Simulation summary

According to HSE06 ΔSCF on r2SCAN+rVV10 geometries, a C atom (bonded to 2 O and C) of intact adsorbed acetic acid on HfO<sub>2</sub>(001) (monoclinic, fluorinated, bridging F: 7.6 nm⁻²) (coverage 0.95 per nm²) (remark: its lab check passed, but had no case like this; one of several forms of this termination; the surface is metastable, as it has a lower form; less sure, as electrons probably drifted into a level that the hole pulls down) has a C 1s BE (vs. E<sub>vac</sub> of the adsorbate-free surface, one-point calibration to experiment) of 295.60 eV.
According to PBEsol ΔSCF on r2SCAN+rVV10 geometries, a C atom (bonded to 3 H and N; one of 2 alike) of intact adsorbed HNMe2 on a-SiO<sub>2</sub> (4.1 F/nm²) (coverage 0.69 per nm²) (remark: its lab check passed, but had no case like this; one small patch, and a learned potential made the glass; the surface is metastable, as it has a lower form) has a C 1s BE (vs. E<sub>vac</sub> of the adsorbate-free surface, one-point calibration to experiment) of 292.28 eV.